Computed values

AgSnY (space group F-43m) was studied in PET-OMat-S (machine-learned potential), where its volume per atom equals 25.6 Å³ per atom.